Task: estimate the optB86b-vdW result for the Mo_Ge defect in magnesium germanium diarsenide [I-42d, #122] (sublattice concentration 1/8) (remark: doubtful: it includes the strain energy of another functional's geometry).
Answer: substitution energy E_sub 1.70 eV